DFT results

1. HfO2 (polar orthorhombic Pca2₁) doped with Sc on 12.5% of the cation sublattice and charge-balanced by vacancies on 3.12% of O sites, (111) film at -2% biaxial strain, one quasi-random Hf28Sc4O62 cell, uniform polarization reversal with oxygen crossing the cation planes, through Pbcm: PBEsol (remark: not checked against measurements; includes an atom's hop to another site) switching barrier 160.3 meV per formula unit, energy of the reversed state relative to the start, with the dopants left in place 6.6 meV per formula unit, spontaneous polarization (half the charge switched along c) 71.9 μC/cm²
2. Mg3CdTe4 (space group P-43m, cubic), F_i, an ordered alloy: HSE06 distance from the F atom to its nearest neighbour, Mg (charge +1) 1.91 Å, distance from the F atom to its nearest neighbour, Mg (charge -1) 2.05 Å
3. bare NiO(100), etch step NF3(g) → F (on 1 Ni) + NF2 (on 1 Ni) (NF3 breaking its N-F bond), 1.38 nm² cell: HSE06-D3(BJ)//r²SCAN+rVV10 (remark: not checked against measurements; a spin crossing wasn't calculated; no Hubbard U) activation barrier (from the adsorbed state) 0.87 eV, transition-state energy (relative to the separated reactants) 0.58 eV, reverse barrier 0.23 eV, overall barrier (largest rise from any state to a later one) 0.87 eV
4. F-43m SiGe containing 7.3×10²⁰ cm⁻³ of S_Si defects (3.12% of Si sites), ordered alloy, periodic array of neutral dopants, at the undoped r2SCAN lattice, site symmetry -43m, no spin-orbit coupling: HSE06 on r²SCAN geometries (remark: not checked against measurements; another form is close in energy, and other methods may prefer it; its carriers are neither clearly free nor bound) energy of the conduction valley at L relative to the band edge (undoped host) 0.427 eV